DFT results

## CuThCsPo₃ [Cmcm, #63]
r2SCAN+rVV10 results
incompressibility: 23 GPa

## ScYS₃ [Pnma, #62]
r2SCAN+rVV10 results
incompressibility: 83 GPa

## Ir₃Os₇La₁₀Si₁₀ [P4̄m2, #115]
DFT-r2SCAN results
incompressibility: 72 GPa

## W₆Cu₆BiBa₁₁O₃₆ [P1, #1]
r2SCAN+U results
incompressibility: 120 GPa

## Hf3GaN [Cmcm]
DFT-r2SCAN results
incompressibility: 170 GPa

## Ta₉Cr₃S₁₆ [P3̄m1, #164]
DFT-r2SCAN results
incompressibility: 106 GPa

## marcasite-type NiSe₂ [Pnnm, #58]
DFT-r2SCAN results
incompressibility: 78 GPa

## Cu₃Li [I4/mmm, #139]
DFT-r2SCAN results
incompressibility: 108 GPa

## FeSi₁₅H₁₄ [P1, #1]
DFT-r2SCAN results
incompressibility: 62 GPa

## CdSrB₈O₁₄ [Pm, #6]
DFT-r2SCAN results
incompressibility: 142 GPa

## W6TeBr3Cl7 [R32]
r2SCAN+rVV10 results
incompressibility: 13 GPa

## AlIn₃Sb₂As₂ [P222₁, #17]
r2SCAN+rVV10 results
incompressibility: 56 GPa

## Al₅Mg₃BiTe₉ [P1, #1]
DFT-r2SCAN results
incompressibility: 29 GPa

## Pb₂InCu [Ccce, #68]
DFT-r2SCAN results
incompressibility: 52 GPa

## Be₅CaN₄ [I4̄, #82]
DFT-r2SCAN results
incompressibility: 195 GPa

## ZnRh₂MnSb [P4/nmm, #129]
DFT-PBEsol results
incompressibility: 130 GPa

## Ti₂Mg₃O₇ [P1̄, #2]
DFT-r2SCAN results
incompressibility: 97 GPa

## Nb₁₆Ba₅O₂₃F₂ [I4/mmm, #139]
DFT-r2SCAN results
incompressibility: 172 GPa

## CrAuO₂ [R3̄m, #166]
DFT-r2SCAN results
incompressibility: 183 GPa

## GdIn7Se20 [P1]
r2SCAN+rVV10 results
incompressibility: 17 GPa

## Li4AgI5 [I-4]
r2SCAN+rVV10 results
incompressibility: 19 GPa

## CuYS₂ [Pnma, #62]
DFT-r2SCAN results
incompressibility: 77 GPa

## Ti₆FeGeO₁₆ [Pmmn, #59]
r2SCAN+U results
incompressibility: 222 GPa

## GaScZn₂O₅ [P6₃/mmc, #194]
DFT-r2SCAN results
incompressibility: 177 GPa